DFT results

Compound & Symmetry & Case & Functional & Remark & Result & experiment \\
\hline
HfZrO4 (hafnium zirconate) & Pban, orthorhombic & neutral zirconium monovacancy, calculated in a cell of 24 atoms & WC & - & net spin magnetic moment per cell 4 Bohr magnetons; maximum site-projected spin moment 0.695 Bohr magnetons & - \\
cubic CsO4Cl & F-43m, cubic & neutral cesium monovacancy, calculated in a cell of 24 atoms & PW91 & - & net spin magnetic moment per cell 0.998 Bohr magnetons; maximum site-projected spin moment 0.050 Bohr magnetons & - \\
W4S5Te3 & P3m1 & Nb substituting for W (site 4 of 4), 1 in 12 & PBE+D3(BJ) & - & length of lattice vector a 3.276 Å; c 25.32 Å; average of the 6 shortest interatomic distances from the doping site 2.465 Å; per-atom volume change ΔV/V_0 -0.159 % & - \\
brookite titanium(IV) oxide & Pbca, orthorhombic & (010)-oriented surface, film thickness 13.8 Å & WC & - & ionization energy 7.80 eV & TiO2 (anatase, I41/amd): ionisation energy = 7.3 eV (valence band maximum relative to vacuum) \\
WTeS & C2/m & sheet, 1 layer & vdW-DF2 & - & cleaving energy 0.31 J/m² & - \\
α-quartz germanium(IV) oxide & - & (0001)-oriented surface, film thickness 5.7 Å & PBE & doubtful: it includes the strain energy of another functional's geometry & specific surface energy 1.64 J/m² & - \\
rutile-type zirconium(IV) oxide & - & germanium dopant on a zirconium site, 1 out of 8 & PBEsol & - & substitution energy E_sub 5.88 eV & - \\
monoclinic hafnium(IV) oxide & - & nitrogen dopant on an oxygen site (4-fold site), with 12.5% nitrogen & PBEsol & - & net spin magnetic moment per cell 1 Bohr magnetons; maximum site-projected spin moment 0.427 Bohr magnetons & - \\